Formula & Symmetry & Functional & Remark & Result & experiment \\
\hline
Nb$_5$LaBa$_2$O$_{15}$ & P4/mbm & DFT (r2SCAN) & - & quadrupole coupling size (La) 9.26 MHz; highest NQR line (La) 1.98 MHz & - \\
Zr8CuAl2 & P4/mmm & DFT (r2SCAN) & - & nearest neighbours (Zr–Cu) 2.78 Å; nearest neighbours (Zr–Al) 3.05 Å; nearest neighbours (Zr–Zr) 3.08 Å & - \\
CaNi4In6 & I-42m & DFT (r2SCAN) & - & states at the Fermi level per eV per atom of its element (Ca 3d) 0.34; states at the Fermi level per eV per atom of its element (Ni 3d) 0.56; states at the Fermi level per eV per atom of its element (In 5s) 0.038; states at the Fermi level per eV per atom of its element (In 5p) 0.40 & - \\
AuSn5Se4 & I4/mmm & r2SCAN+rVV10 & - & reflectance (450 nm) 61 %; reflectance (550 nm) 64 %; reflectance (633 nm) 61 %; reflectance (650 nm) 61 % & - \\
NpCeNa$_2$S$_4$ & P2/m & DFT (r2SCAN) & - & volume 24.5 Å³ per atom & - \\
PtBaTe & P-6m2 & hybrid DFT (HSE06) & - & calculated band gap 0.00 eV & - \\
InIr$_2$Ta$_2$ & P4/mbm & DFT (r2SCAN) & - & nearest neighbours (Ta–Ir) 2.70 Å; nearest neighbours (In–In) 2.92 Å & - \\
Zn$_4$AuTi$_5$ & Pmmm & DFT (r2SCAN) & - & volume 15.7 Å³ per atom & - \\
Sn$_2$Ag$_2$Te$_3$ & P2$_1$/c & r2SCAN+rVV10 & - & elastic constant (C44) 6.6 GPa; elastic constant (C55) 12.6 GPa; elastic constant (C66) 16.9 GPa; elastic constant (C15) 6.0 GPa; elastic constant (C25) -4.2 GPa; elastic constant (C35) -5.8 GPa & - \\
InFe$_8$Ta$_3$ & P3m1 & DFT (r2SCAN) & - & mean Bader basin volume (Ta) 15.3 Å³; mean Bader basin volume (Fe) 12.6 Å³; mean Bader basin volume (In) 16.6 Å³ & - \\
Sc3Ni3Si & C2/m & DFT (r2SCAN) & - & colour CIELAB (L*) 79; colour CIELAB (a*) 1; colour CIELAB (b*) 5; colour CIELAB (C*) 5 & - \\
NiY$_4$S$_3$ & P2/c & DFT (r2SCAN) & - & absorption of a small sphere in water (400 to 700 nm) 22 μm²/μm³; absorption of a small sphere in water (700 to 1350 nm) 12 μm²/μm³ & - \\
Mo$_2$TiGe$_6$ & C222 & DFT (r2SCAN) & - & states at the Fermi level per eV per atom of its element (Ti 3d) 0.97; states at the Fermi level per eV per atom of its element (Mo 4d) 0.65; states at the Fermi level per eV per atom of its element (Ge 4s) 0.016; states at the Fermi level per eV per atom of its element (Ge 4p) 0.073 & - \\
Zr$_2$At$_3$Cl$_3$ & Amm2 & r2SCAN+SOC & - & valence spin splitting 8 meV; conduction spin splitting 5 meV; conduction spin splitting coefficient α 0.09 eV Å & - \\
Al$_6$Ga$_2$Ni & P-62m & DFT (r2SCAN) & - & mean Bader basin volume (Ni) 29.0 Å³; mean Bader basin volume (Ga) 25.7 Å³; mean Bader basin volume (Al) 10.3 Å³ & - \\
Ga$_9$Hf$_2$Y & P4/mmm & DFT (r2SCAN) & - & nearest neighbours (Ga–Ga) 2.85 Å; nearest neighbours (Hf–Ga) 2.86 Å; nearest neighbours (Y–Ga) 2.92 Å & - \\
AlNb$_{14}$Ta & P4/mmm & DFT (r2SCAN) & - & shear modulus 35.7 GPa; Young's modulus 100 GPa; Poisson ratio 0.40; density 8.73 g/cm³; hydrostatic bulk modulus 172 GPa; universal anisotropy index 0.73 & - \\
AgRuLa$_2$ & Fm-3m & DFT (r2SCAN) & - & mean Bader basin volume (La) 22.4 Å³; mean Bader basin volume (Ru) 29.0 Å³; mean Bader basin volume (Ag) 24.8 Å³ & - \\
Sn$_2$Hf$_2$Sc$_2$N & I4/mmm & DFT (r2SCAN) & - & colour CIELAB (L*) 75; colour CIELAB (a*) -3; colour CIELAB (b*) 3; colour CIELAB (C*) 4 & - \\
RhHfLa & P4/nmm & DFT (r2SCAN) & - & calculated band gap with spin-orbit coupling 0.00 eV & - \\
NdLa$_3$O$_4$Se$_3$ & Amm2 & hybrid DFT (HSE06) & 4f levels left out & calculated least direct gap 2.32 eV & - \\
AgThAsO & P4/nmm & DFT (r2SCAN) & - & electron mass (in the ab plane) 0.16 m_e; electron mass (along c) 1.1 m_e & - \\
SrLiRb$_2$Br$_5$ & Cmc2$_1$ & r2SCAN+rVV10 & - & mean Bader charge (Rb) 0.84 e; mean Bader charge (Li) 0.90 e; mean Bader charge (Sr) 1.58 e; mean Bader charge (Br) -0.83 e & - \\
Fe$_2$Y$_3$ & P4/mbm & DFT (r2SCAN) & - & nearest neighbours (Fe–Fe) 2.34 Å; nearest neighbours (Y–Fe) 3.01 Å & - \\
Pd3Ga2S2 & R-3m & DFT (r2SCAN) & - & states at the Fermi level per eV per atom of its element (Pd 4d) 0.30; states at the Fermi level per eV per atom of its element (Ga 4s) 0.14; states at the Fermi level per eV per atom of its element (Ga 4p) 0.15; states at the Fermi level per eV per atom of its element (S 3p) 0.34 & - \\
Ir$_2$Ge$_3$ & R-3c & DFT (r2SCAN) & - & states at Fermi level with spin-orbit coupling 0.57 per eV per atom & - \\
TlEuS2 & R-3m & r2SCAN+rVV10 & - & colour CIELAB (L*) 45; colour CIELAB (a*) 2; colour CIELAB (b*) -10; colour CIELAB (C*) 10 & - \\
La$_4$AsTe$_2$Se & P2/m & r2SCAN+rVV10 & - & band centre from the Fermi level (filled shells, Se 4p) -4.46 eV & - \\
Rb3Tl(SeO4)2 & P-3m1 & DFT (r2SCAN) & - & volume 19.4 Å³ per atom & - \\
FeMnNbGe & F-43m & DFT (r2SCAN) & With all its spins parallel, the crystal lies 34 meV per spin above this order in r2SCAN, which is far less than in the model. So its spins don't follow the model, and none of these values can be relied on & mean spins with what they induce (Mn) 1.87 μB; mean spins with what they induce (Fe) 1.63 μB & - \\
PbSe & I4/mmm & r2SCAN+rVV10 & - & electron effective mass 0.28 electron masses & PbSe (Fm-3m): electron mass = 0.07 m_e (300 K) \\
Au$_6$Pd$_{12}$Zr & R-3 & DFT (r2SCAN) & - & plasma frequency 3.77 eV; rms Fermi velocity 5.06 ×10⁵ m/s; resistivity times mean free path 20.0 ×10⁻¹⁶ Ω m²; lowest plasma frequency 3.11 eV; highest plasma frequency 4.82 eV; resistivity times mean free path along best axis 12.4 ×10⁻¹⁶ Ω m² & - \\